β-Si3N4(0001) covered with NH2 (6.0 nm⁻²) and NH (6.0 nm⁻²), band of the wag of NH2 bonded to Hf and Si (the 2nd highest in wavenumber of 3 such; one mode per cell) at the reacting site before the step N-HfCl3* + N2H4 → N-HfCl2(NHNH2)* + HCl (earlier: HfCl4 binds at N-H and loses Cl as HCl), computational cell 1.5 nm² in area; r²SCAN+rVV10 (remark: not checked against measurements); infrared band strength per cell for out-of-plane polarisation 33 km/mol
indium gallium oxide (amorphous, 1 In per 5 Ga), H atom (of a hydroxyl; nearest O at 0.965 and 2.26 Å; its O has Ga at 1.95 Å (which has 5 O), Ga at 2.18 Å (5 O)) at interstitial H (charge -1; as a hydroxyl; nearest metals Ga at 2.6 Å, Ga at 2.7 Å, Ga at 2.8 Å, Ga at 2.9 Å and Ga at 3.0 Å); HSE06 on r²SCAN geometries (remark: such values missed their lab check, which had only other elements; a learned potential made the glass; metals trap two of the electrons, and in HSE06 such forms are almost never as stable as charge +1; includes a lasting rearrangement of the glass); ²H NMR quadrupolar coupling parameter C_Q 0.298 MHz; EFG asymmetry parameter η 0.03
MgZn7Se8 (space group F-43m), Gd on Zn's site, an ordered alloy, on the 4b site with 4 Se neighbours at a mean 2.47 Å, with chemical potentials relative to the elements of 0 eV for Gd and 0 eV for Zn; r²SCAN with HSE06 band edges + a hydrogenic model with r²SCAN's band mass (remark: the guest's 4f shell is frozen; not checked against measurements); defect formation energy at the valence band maximum (q = 0) -0.74 eV
pristine tungsten (110) substrate, C atom (bonded to 3 H and N; one of 2 alike) of intact adsorbed HNMe2, adsorbed at a surface density of 0.88 × 10¹⁴ per cm²; r²SCAN ΔSCF on r²SCAN+rVV10 geometries (remark: its lab check passed, but had no case like this); C 1s binding energy (referenced to the Fermi level, calibrated to one measured line) 285.76 eV
trigonal N1 Nb2 (space group P-31m), Cr diffusion via vacancies, Nb-site species + V_Nb pair, chemical-potential range cut off by elemental precipitation or spontaneous vacancies, stability against other compounds not imposed; RPBE on r²SCAN geometries (remark: the same calculation in r2SCAN missed its lab check; diffusion in real samples may be far faster); Nb-rich activation energy for diffusion via equilibrium vacancies 5.05 eV; N-rich activation energy for diffusion via equilibrium vacancies 3.83 eV
hydroxylated monoclinic HfO2(-111), with 2.3 terminal OH and 2.3 bridging OH per nm², reaction O-H* + InCp → O-In* + CpH (first ligand exchange), 1.31 nm² cell; transition-state theory on HSE06-D3(BJ)//r²SCAN+rVV10 (remark: r2SCAN+rVV10 missed its lab check on barriers; other bonds change too); log10 of the rate constant (s⁻¹) for reaction from the adsorbed state at 300 °C 7.3; log10 of the rate constant (s⁻¹) for reaction from the adsorbed state at 400 °C 8.2
Ge-I, substitutional vanadium dopant, at the measured lattice, charge -1, spin 1, about Td symmetry, nucleus: V with 4 Ge at 2.46 to 2.47 Å, part of the defect and with the most spin; DD-PBE0 on HSE06 geometries (remark: transition-metal guests' couplings missed their lab check; the orbital term is left out, and may be large); ⁵¹V isotropic HFCC -33.9 MHz; b(⁵¹V) (A∥ = a + 2b) 0.00 MHz
Si-O scission by HF2⁻(aq) in SiF3-OGa(OH)2(H2O) (Ga silicate cluster), 3 additional explicit water molecules, 1 M etchant, associative mechanism; r²SCAN-D4/SMD//B3LYP-D4 (remark: this method missed its lab check; the metal has fewer neighbors than in many solids, so may react far more easily than its film; the metal may hold too few waters; forms with a further bridge, which can be much lower, were left out); Gibbs energy of activation at 25 °C taken as the largest increase from the reactants or any preceding minimum 48.7 kJ mol⁻¹; log10 of the Eyring rate constant per bond (s⁻¹) at 25 °C and 1 M etchant 4.3
SiBr3CH3* dissociation to SiBr2CH3* + Br* over the hexagonal MoSi2(10-11) surface with Si termination; rev-vdW-DF2 (remark: not checked against measurements; the surface itself rearranges); reaction energy with each species adsorbed separately -0.88 eV
bromellite (BeO), Mo_i, at the lowest point of the migration energy curve; HSE06 (remark: not checked against measurements); defect relaxation volume in charge state +2 at EF = E_VBM 23.6 Å³; ΔV_rel (q = +2, EF = EC) 39.6 Å³
amorphous In-Ga-Zn-O (In:Ga:Zn = 1:3:6), O atom (bonded to 1 In, 1 Ga and 2 Zn; 2.60 Å from the defect) at an O vacancy (charge +2; the missing O was bonded to 1 In and 3 Zn; nearest metals Zn at 2.0 Å, Zn at 2.0 Å, In at 2.4 Å, Zn at 2.5 Å and Zn at 2.9 Å); LAK on r²SCAN geometries (remark: such values missed their lab check; a learned potential made the glass); NQCC C_Q for ¹⁷O -2.01 MHz
Ti2CN (space group I41/amd), Ir migration by the interstitial mechanism, an ordered alloy; r²SCAN; Bader charge of Ir in the lowest-energy configuration -0.10 e; Ir magnetic moment in the lowest-energy configuration 0 Bohr magnetons; ΔV_rel (ground state) 27.0 Å³; minimum Ir-N distance in the ground state 1.94 Å; minimum Ir-C distance in the ground state 1.94 Å; minimum Ir-Ti distance in the ground state 2.11 Å
substitutional Si on an Al site at the metastable Al-terminated θ-CuAl2(001)/Ta-terminated WC-type TaN(0001) coincidence interface, solute coverage 1 atom per 1.08 nm², 3:15 coincidence cell, 15° rotation, TaN strained 0.1% and -3.7%; PBEsol (remark: not checked against measurements; an idealized interface, with no sites tried inside the TaN; the clean interface may be only metastable); solute segregation energy to the energetically preferred site from a substitutional site in bulk CuAl2 (negative if bound) -0.39 eV
pristine tantalum (110) substrate, C atom (in C2H5N; bonded to 3 H and N) of reacted SiMe2(NMe2)2 (split into C4H12NSi (on Ta), C2H5N (on Ta) and H (on Ta)), adsorbed at a surface density of 0.81 × 10¹⁴ per cm²; r²SCAN on r²SCAN+rVV10 geometries (remark: other products may be lower); ground-state partial charge on C from Bader analysis 0.33 e; Bader atomic charge q(C) in the core-hole final state, hole charge counted -0.81 e; Bader electrons gained by the adsorbate upon core-hole creation (overestimates the charge transfer) 0.56
Fe monomer on bare AlN(10-10); HSE06//r²SCAN+rVV10 (remark: the same calculation in r2SCAN+rVV10 missed its lab check on barriers); hopping barrier along the easiest diffusion direction 0.418 eV; Ed (hopping, second easiest direction) 1.436 eV
Al2O3(1-102) (α phase, clean surface), etch step *OH + *OH → *O + H2O(g) (H2O forming from OH and a neighbouring OH; once the site has reacted with 2 HBr), simulation box with 1.22 nm² in-plane area; r²SCAN+rVV10 (remark: the initial surface may have a lower form); zero-point energy correction to the activation energy -0.12 eV; zero-point correction to the reaction energy to the separated products -0.13 eV